1. O vacancy with added NH near the interface of amorphous Al₂O₃ on amorphous InGaZnO₄, 0.2 Å into the a-InGaZnO₄ from interface 1: HISS (remark: one site in one model; a lower structure may be missing; includes a wider rearrangement of the stack; not checked against measurements) NH binding energy (positive = bound) vs. the free radical, charge state +2 before and after 2.10 eV
2. O vacancy with added NH near the interface of amorphous HfO₂ on amorphous InGa₃Zn₂O₈, 0.7 Å into the a-InGa₃Zn₂O₈ from interface 1: r²SCAN (remark: one site in one model; not checked against measurements) NH binding energy (positive = bound) vs. the free radical, charge state 0 before and after 4.48 eV
3. O vacancy with added NH near the interface of amorphous Al2O3 on bixbyite In2O3(001), 0.1 Å into the a-Al₂O₃ from interface 1: r²SCAN (remark: one site in one model; includes a wider rearrangement of the stack; not checked against measurements) NH binding energy (positive = bound) vs. the free radical, charge state +1 before and after 3.03 eV, NH binding energy (positive = bound) vs. the free radical, charge state 0 before and after 4.25 eV
4. O vacancy with added NH near the interface of amorphous HfO₂ on amorphous In₂O₃, 6.5 Å into the a-In₂O₃ from interface 1: HISS (remark: one site in one model; a lower structure may be missing; not checked against measurements) energy needed to detach the bound NH as a free radical when the Fermi level lies at the conduction band minimum (CBM) of amorphous In₂O₃ 4.49 eV
5. O vacancy with added NH near the interface of HfO2/SiO2 on Si0.75Ge0.25(001) strained to Si, a-SiO₂ region, distance d = 0.1 Å from interface 1, SiO₂ on the top Si₀.₇₅Ge₀.₂₅(001) face: HISS (remark: one site in one model; not checked against measurements) NH binding energy (positive = bound) vs. the free radical, charge state 0 before and after 5.42 eV, binding energy (positive if bound) relative to a free NH radical (Fermi level at the VBM of Si0.75Ge0.25) 5.42 eV, binding energy (positive if bound) relative to a free NH radical (Fermi level at mid-gap of Si0.75Ge0.25) 5.42 eV, binding energy (positive if bound) relative to a free NH radical (Fermi level at the CBM of Si0.75Ge0.25) 5.42 eV
6. complex of one oxygen vacancy and added NH near the boundary between an amorphous SiO₂ film and the underlying amorphous InGaZnO₄ (atomistic model 2), 2.3 Å into the a-InGaZnO₄ from interface 1: HSE (remark: one site in one model; the passivant doesn't stay bonded at the defect; includes a wider rearrangement of the stack; not checked against measurements) NH binding energy (positive = bound) vs. the free radical, charge state +1 before and after 4.04 eV
7. O vacancy with added NH near the interface of amorphous Al₂O₃ on amorphous In₃GaZn₂O₈, 0.4 Å into the a-Al₂O₃ from interface 1: HISS (remark: one site in one model; a lower structure may be missing; not checked against measurements) binding energy relative to an isolated NH radical (positive if bound) with the Fermi level at the valence band maximum of amorphous In₃GaZn₂O₈ -2.72 eV, E_bind relative to a free NH radical (E_F = E_V + E_g/2 in amorphous In₃GaZn₂O₈, positive if exothermic) 0.47 eV, energy needed to detach the bound NH as a free radical when the Fermi level lies at the conduction band minimum (CBM) of amorphous In₃GaZn₂O₈ 3.66 eV
8. O vacancy with added NH near the interface of amorphous HfO₂ on amorphous InGaZn₄O₇, 0.6 Å into the a-InGaZn₄O₇ from interface 1: HSE (remark: one site in one model; not checked against measurements) NH binding energy (positive = bound) vs. the free radical, charge state +1 before and after 3.74 eV, NH binding energy (positive = bound) vs. the free radical, charge state 0 before and after 5.35 eV
9. regular Si-Si bond with added NH near the interface of Si4O5N2 on Si(001), 1.0 Å deep in Si, measured from interface 1: HSE (remark: one site in one model; a lower structure may be missing; not checked against measurements) NH binding energy (positive = bound) vs. the free radical, charge state 0 before and after 5.24 eV, binding energy (positive if bound) relative to a free NH radical (Fermi level at the VBM of Si) 5.24 eV, binding energy (positive if bound) relative to a free NH radical (Fermi level at mid-gap of Si) 5.24 eV, binding energy (positive if bound) relative to a free NH radical (Fermi level at the CBM of Si) 5.24 eV
10. O vacancy with added NH near the interface of amorphous Al₂O₃ on amorphous InGa₃Zn₂O₈, 0.3 Å into the a-InGa₃Zn₂O₈ from interface 1: HISS (remark: one site in one model; includes a wider rearrangement of the stack; a lower structure may be missing; the passivant doesn't stay bonded at the defect; not checked against measurements) NH binding energy (positive = bound) vs. the free radical, charge state +2 before and after 0.16 eV, binding energy relative to an isolated NH radical (positive if bound) with the Fermi level at the valence band maximum of amorphous InGa₃Zn₂O₈ 0.16 eV
11. O vacancy with added NH near the interface of amorphous Al₂O₃ on amorphous InGaZn₄O₇, 0.2 Å into the a-Al₂O₃ from interface 1: HSE (remark: one site in one model; a nearby site is lower; a lower state of another sort isn't counted; a lower structure may be missing; the passivant doesn't stay bonded at the defect; not checked against measurements) NH binding energy (positive = bound) vs. the free radical, charge state +2 before and after 1.96 eV, binding energy relative to an isolated NH radical (positive if bound) with the Fermi level at the valence band maximum of amorphous InGaZn₄O₇ 1.96 eV